First-principles data

Compound; Space group; Case; Functional; Remark; Result
α-quartz SiO₂; P3₂21; hydrogen-hydrogen pair (Hᵢ–Hᵢ), charge -1, spin 1/2, about C2 symmetry, nucleus: H with 1 H at 1.39 Å and 1 Si at 1.63 Å, part of the defect and with the most spin, mean of 2 alike; HSE06 hybrid DFT; this charge is never the stable one; "¹H isotropic hyperfine coupling constant 665 MHz; T(¹H) (A∥ = A_iso + 2T) 6.87 MHz; Voronoi spin population of the atom 0.401 electrons; Ns↑ − Ns↓ in the atom's PAW sphere 0.173 electrons; PAW-sphere p spin population of the atom 0.002 electrons"
Si2N2O; Cmc21; C on N's site next to interstitial H, charge -1, spin 1/2, about C1 symmetry, nucleus: H with 1 C at 1.76 Å and 1 Si at 1.80 Å, part of the defect and with the most spin; HSE06 hybrid DFT; this charge is never the stable one; "¹H isotropic hyperfine coupling constant 564 MHz; T(¹H) (A∥ = A_iso + 2T) 12.7 MHz; Voronoi spin population of the atom 0.357 electrons; Ns↑ − Ns↓ in the atom's PAW sphere 0.148 electrons; PAW-sphere p spin population of the atom 0.006 electrons"
β-Si3N4; P63/m; B on Si's site next to interstitial H, charge -1, spin 1/2, about C1 symmetry, nucleus: H with 3 N at 2.35 to 2.50 Å and 2 Si at 2.57 to 2.63 Å, part of the defect and with the most spin; HSE06 hybrid DFT; this charge is never the stable one; "¹H isotropic hyperfine coupling constant 1355 MHz; T(¹H) (A∥ = A_iso + 2T) -1.25 MHz; Voronoi spin population of the atom 0.799 electrons; Ns↑ − Ns↓ in the atom's PAW sphere 0.362 electrons; PAW-sphere p spin population of the atom 0.001 electrons"
HfO₂; Pca2₁; hydrogen-oxygen pair (Hᵢ–Oᵢ), charge 0, spin 1/2, about C1 symmetry, nucleus: H with 1 O at 0.99 Å and 1 Hf at 2.26 Å, part of the defect, 3.2 Å from the atom with the most spin; r²SCAN on HSE06 geometries; "this charge is never the stable one; the electron may be partly the host's own"; "¹H isotropic hyperfine coupling constant 4.64 MHz; T(¹H) (A∥ = A_iso + 2T) 2.34 MHz; Voronoi spin population of the atom 0.003 electrons"
diamond cubic Si; Fd-3m; iron-hydrogen pair (Feᵢ–Hᵢ), charge +2, spin 3/2, about Cs symmetry, nucleus: H with 2 Si at 1.59 to 1.60 Å, part of the defect, 3.39 Å from the atom with the most spin; HSE06 hybrid DFT; -; "¹H isotropic hyperfine coupling constant -0.59 MHz; T(¹H) (A∥ = A_iso + 2T) 1.68 MHz; Voronoi spin population of the atom 0.004 electrons"
4H-SiC; -; hydrogen-hydrogen pair (Hᵢ–Hᵢ), 4H polytype, charge -1, spin 1/2, about C1 symmetry, nucleus: H with 3 Si at 1.90 to 1.97 Å and 3 C at 2.00 to 2.12 Å, part of the defect and with the most spin; HSE06 hybrid DFT; this charge is never the stable one; "¹H isotropic hyperfine coupling constant 1004 MHz; T(¹H) (A∥ = A_iso + 2T) -0.76 MHz; Voronoi spin population of the atom 0.462 electrons; Ns↑ − Ns↓ in the atom's PAW sphere 0.262 electrons; PAW-sphere p spin population of the atom 0.002 electrons"
α-Al₂O₃; R-3c; silicon-hydrogen pair (Si_Al–Hᵢ), charge -1, spin 1/2, about C3 symmetry, nucleus: H with 1 Si at 1.41 Å and 1 Al at 1.77 Å, part of the defect, 1.41 Å from the atom with the most spin; r²SCAN on HSE06 geometries; -; "¹H isotropic hyperfine coupling constant 11.1 MHz; T(¹H) (A∥ = A_iso + 2T) 4.70 MHz; Voronoi spin population of the atom 0.005 electrons"
C; Fd-3m; hydrogen interstitial (Hᵢ), charge 0, spin 1/2, about D3d symmetry, nucleus: H with 2 C at 1.13 Å, part of the defect, 1.13 Å from the atom with the most spin; r²SCAN on HSE06 geometries; -; "¹H isotropic hyperfine coupling constant -110 MHz; T(¹H) (A∥ = A_iso + 2T) 77.7 MHz; Voronoi spin population of the atom 0.107 electrons"
zinc-blende SiGe; F-43m; hydrogen interstitial (Hᵢ), an ordered alloy, charge 0, spin 1/2, about C3v symmetry, nucleus: H with 1 Si at 1.58 Å, part of the defect, 4.33 Å from the atom with the most spin; r²SCAN on HSE06 geometries; "this charge is never the stable one; probably depends on the cell's size; sensitive to the k-mesh; rough, as it's sensitive to the k-mesh"; "¹H isotropic hyperfine coupling constant 62.3 MHz; T(¹H) (A∥ = A_iso + 2T) -0.02 MHz"
HfZrO4; Pc; F on O's site next to interstitial H, polar orthorhombic phase, Hf and Zr in alternate (001) planes, charge -1, spin 1/2, on the O site with 1 Hf and 2 Zr at a mean 2.11 Å, about C1 symmetry, nucleus: H with 2 Zr at 2.04 to 2.16 Å, 1 Hf at 2.05 Å, 1 F at 2.10 Å and 3 O at 2.24 to 2.32 Å, part of the defect, 2.16 Å from the atom with the most spin; DD-PBE0 on HSE06 geometries; this charge is never the stable one; "¹H isotropic hyperfine coupling constant -19.1 MHz; T(¹H) (A∥ = A_iso + 2T) -4.94 MHz; Voronoi spin population of the atom 0.070 electrons"